Calculated properties

Formula & Space group & System & Theory & Mean distance to the nearest neighbour [Å] & Mean distance from the Ba site to its 4 nearest neighbours [Å] \\
\hline
tetragonal Ba$_2$SH$_2$ & I4/mmm, no. 139 & constrained to the Ra$_2$SH$_2$ lattice & DFT (r2SCAN) & 2.861 & 2.697 \\